IrRh2Pt(110) surface (space group P4/mmm, #123), 5.7 Å thin film / DFT (LDA) / calculated band gap 0.00 eV
KCa2O6I (space group R3, #146), Sr_K defect, substituted fraction x = 1/4 / hybrid DFT (HSE06) / calculated widest gap near the Fermi level 3.823 eV / calculated gap between filled and empty levels 0.000 eV
Hf4MoPd (space group P4/mmm, #123), Y_Hf defect (next to 9 Hf, 1 Mo and 4 Pd), substituted fraction x = 1/16 / DFT (r2SCAN) / density of states within about 0.4 eV of the Fermi level 1.157 states/eV per atom
Ta3InB2 (space group P6_3/mmc, #194), V_Ta^{0} defect (6-fold site), 36 atoms per supercell, pure elements as reference / DFT (r2SCAN) / formation energy 7.78 eV
infinite-layer LaNiO2 / PBEsol+DMFT / largest lasting moment of a d shell in the paramagnet 0.818 μB / largest instantaneous moment of a d shell 1.081 μB
CdSnCl6 (space group R-3, #148) / DFT-PBEsol / volume 24.3 Å³ per atom
AgNCO (space group P2_1/m, #11), Ni_Ag defect, substituted fraction x = 1/8 / rev-vdW-DF2 / net spin moment of the cell 0.999 μB / largest spin moment on one atom 0.825 μB
SiP2O7 (space group P2_1/c, #14), Ga_Si defect, substituted fraction x = 1/4 / BLYP (remark: doubtful) / net spin moment of the cell 0.478 μB / largest spin moment on one atom 0.046 μB
Mg2Th (space group Fd-3m, #227), La_Th defect, substituted fraction x = 1/8 / HSEsol / density of states within about 0.4 eV of the Fermi level 0.778 states/eV per atom
Co2Al3(10-11) surface (space group R-3m, #166), 4.7 Å thin film / DFT (r2SCAN) / mean distance to the nearest neighbour 2.364 Å / distance between the film's outermost nuclei 3.906 Å / shortest distance between two atoms 2.328 Å
ZrNiBi (space group Cmcm, #63) / HSE06+D3(BJ) / density of states within about 0.2 eV of the Fermi level 0.442 states/eV per atom
Ti2TaNbC4 (space group I4/mmm, #139), V_Ti^{0} defect, 32 atoms per supercell, pure elements as reference / optB88-vdW (remark: doubtful: it includes the strain energy of another functional's geometry) / formation energy 6.25 eV